Computed values

compound	symmetry	system	method	remark	result
zinc-blende CdTe	F-43m, No. 216	F atom occupying a Te lattice site, charge -1, atom: Te with 4 Cd at 2.81 to 2.99 Å, 4.6 Å from the defect	HSE06 ΔSCF on r²SCAN geometries	such values missed their lab check, which had only other elements	Te 3d core-level shift relative to the perfect crystal -0.49 eV
zinc-blende GaP	F-43m, No. 216	complex formed by a Te atom occupying a P lattice site and a Cd atom occupying a Ga lattice site, charge 0, atom: Te with 3 Ga at 2.60 Å and 1 Cd at 2.78 Å, part of the defect	r²SCAN ΔSCF	such values missed their lab check, which had only other elements; one k-point can split like atoms by about 0.3 eV	Te 3d core-level binding energy shift relative to substitutional Te on the P site in charge state +1 -0.58 eV; Te 3d initial-state CLS vs. Te_P (q = +1) -0.61 eV; final-state component of the Te 3d CLS (vs. Te_P with q = +1) 0.03 eV